Calculated properties

[DFT (PBEsol)] hexagonal WRh₃ in P6₃/mmc, no. 194, Hf_W, substitution level 1/6 (remark: doubtful: the average over energy may be far from the value at the Fermi level itself, and can even change the other way): N(E) within ~0.4 eV of E_F = 0.662 states/eV per atom
[SG4] orthorhombic Ba₂Rh₃PdSb₄ in C222, no. 21, Cd_Sb (site 2 of 3), substitution level 1/12: N(E) within ~0.4 eV of E_F = 0.670 states/eV per atom
[hybrid DFT (HSE06)] ZrNbMoN3 in P-3m1, In substituting for Mo, 1 in 8: N(E) within ~0.4 eV of E_F = 0.295 states/eV per atom
[DFT (PBEsol)] cubic Fe₃Si in Fm3̄m, no. 225, In_Si, with 12.5% indium: N(E) within ~0.4 eV of E_F = 0.924 states/eV per atom, near-E_F spin polarization = 9.42 %, total spin moment per cell = 39.87 μ_B, maximum local spin moment = 2.547 μ_B
[vdW-DF-cx] tetragonal Ti₂AlSn in P4/mmm, no. 123, Cᵢ (q = 0), 32-atom host supercell: N(E) within ~0.4 eV of E_F = 0.757 states/eV per atom
[DFT (PBEsol)] orthorhombic Y₃Si₄ in Cmcm, no. 63, Neᵢ (q = 0), 28-atom host supercell: N(E) within ~0.4 eV of E_F = 0.394 states/eV per atom
[optPBE-vdW] cubic HfRuRhIn in F4̄3m, no. 216, Al_In, substitution level 1/8: N(E) within ~0.4 eV of E_F = 0.194 states/eV per atom
[DFT (r2SCAN)] orthorhombic Ba₂Au₃Si in Pmm2, no. 25, Va_Si (q = 0), 24-atom host supercell: N(E) within ~0.4 eV of E_F = 0.499 states/eV per atom